Calculated properties

HSE06 ΔSCF on r²SCAN geometries run on amorphous InGaZnO4, In atom (with a share of the trapped electrons; neighbours O at 2.14, 2.18, 2.30 and 2.32 Å; nearest metal Ga at 2.61 Å; 1.52 Å from the defect) at an O vacancy holding one H (charge -1; as H on metal; the missing O was bonded to 1 In, 1 Ga and 1 Zn; nearest metals In at 1.5 Å, Ga at 1.6 Å, Ga at 2.6 Å, Ga at 3.5 Å and Ga at 3.6 Å) (remark: not checked against measurements; a learned potential made the glass; the structure isn't a minimum in HSE06; metals trap two of the electrons, and in HSE06 such forms are almost never as stable as charge +1; without the cell's charged background, about 0.2 eV higher per unit of positive charge) finished: In 3d binding energy relative to the average for indium in the defect-free film = -0.53 eV